First-principles data

## MgCoNi2N (P2/m)
r2SCAN meta-GGA results
mean density of states in a window of roughly ±0.4 eV centred on EF: 0.437 states/eV per atom
spin polarisation of the electronic states near the Fermi level: -33.23 %
max. atomic spin moment ms: 1.501 Bohr magnetons

## thortveitite-type Sc2Ge2O7 (C2/m), indium-for-germanium substitution, 1/6 substitution
r2SCAN meta-GGA results
total magnetic moment per cell: 1 Bohr magnetons
max. atomic spin moment ms: 0.578 Bohr magnetons